* gaseous Hf(vinyl)(NMe2)3⁻, doublet, anion of: tris(dimethylamido)(vinyl)hafnium: ωB97X-D3(BJ) (remark: the ion is at best metastable) central atom–ligand distance d(Hf–C) 2.102 angstrom, shortest Hf–N bond length (central atom to ligand) 2.100 angstrom, max. central atom-ligand distance d(Hf-N) 2.109 angstrom, smallest carbon–hafnium–nitrogen angle 108 degrees, widest C–Hf–N angle 118 degrees, min ∠N-Hf-N 106 degrees
* vapor-phase ligand metathesis of Hf(CH₃)₃Cl with Al(CH₃)₃ giving Hf(CH₃)₄ and Al(CH₃)₂Cl: ωB97X-D3(BJ) new Hf–C bond length in the first product 2.22 angstrom, Mayer bond order (MBO) of the newly formed Hf–C bond in the first product 1.01, Hirshfeld charge q(Hf) in the first product 0.80 e, new Al–Cl bond length in the second product 2.11 angstrom, Mayer bond order of the new Al-Cl bond in the second product 1.14, Hirshfeld atomic charge of Al in the second reaction product 0.58 e